DFT results

When yttrium oxycarbonate (Y2O2(CO3)) (space group Cmcm) is calculated with r²SCAN, the strongest infrared line is 1481 cm-1, the strongest infrared line's intensity is 1867 km/mol, the total infrared intensity is 6971 km/mol and the highest polar longitudinal frequency is 1577 cm-1.
When potassium hexaiodotellurate (K2TeI6) (space group P21/c) is calculated with r2SCAN+rVV10 and r2SCAN, the strongest infrared line is 150 cm-1, the strongest infrared line's intensity is 223 km/mol, the total infrared intensity is 1045 km/mol and the highest polar longitudinal frequency is 177 cm-1.
We ran r2SCAN+U and HSE06 on Fe11O12 (space group P-1) and found that its strongest infrared line is 295 cm-1, its strongest infrared line's intensity is 2231 km/mol, its total infrared intensity is 16230 km/mol and its highest polar longitudinal frequency is 607 cm-1.
When HfWO4 (space group Cmmm) is calculated with r2SCAN+U and HSE06, the strongest infrared line is 330 cm-1, the strongest infrared line's intensity is 2236 km/mol, the total infrared intensity is 7393 km/mol and the highest polar longitudinal frequency is 746 cm-1.
When AgBi5S8 (space group F-43m) is calculated with r2SCAN+rVV10 and r2SCAN, the strongest infrared line is 219 cm-1, the strongest infrared line's intensity is 4489 km/mol, the total infrared intensity is 7973 km/mol and the highest polar longitudinal frequency is 278 cm-1.
We ran PBEsol+U on MoO6Sr2Yb (space group P21/c) and found that its strongest infrared line is 541 cm-1, its strongest infrared line's intensity is 1681 km/mol, its total infrared intensity is 11892 km/mol and its highest polar longitudinal frequency is 695 cm-1.
When Ba2F18Zn7 (space group P-1) is calculated with r²SCAN, the strongest infrared line is 294 cm-1, the strongest infrared line's intensity is 644 km/mol, the total infrared intensity is 5876 km/mol and the highest polar longitudinal frequency is 525 cm-1.
When B2NbO6Rb (space group Pmn21) is calculated with r²SCAN, the strongest infrared line is 1323 cm-1, the strongest infrared line's intensity is 3905 km/mol, the total infrared intensity is 14113 km/mol and the highest polar longitudinal frequency is 1529 cm-1.